DFT results

* dibismuth tetroxide (R3m): r2SCAN net spin moment 0.2 Bohr magnetons per atom
* cesium titanium fluoride (CsTiF$_4$) (P4/nmm): r²SCAN+U net spin moment 0.0 Bohr magnetons per atom
* Co-Ir-Ga compound Co$_2$IrGa$_3$ (P4/mmm): r2SCAN net spin moment 0.0 Bohr magnetons per atom
* Ti$_2$Fe$_2$Ru$_2$GaAl (P$\bar{4}$m2): r2SCAN net spin moment 0.0 Bohr magnetons per atom
* ordered Ba$_{0.5}$Ca$_{1.5}$Zn (C2/m): r2SCAN net spin moment 0.0 Bohr magnetons per atom
* La-Ni compound La$_5$Ni (Cm): r2SCAN net spin moment 0.0 Bohr magnetons per atom
* Sc-Ag-In compound Sc$_{12}$AgIn$_3$ (P4/mmm): r2SCAN net spin moment 0.4 Bohr magnetons per atom
* FrUSe2 (P63/mmc): r²SCAN+rVV10 net spin moment 0.8 Bohr magnetons per atom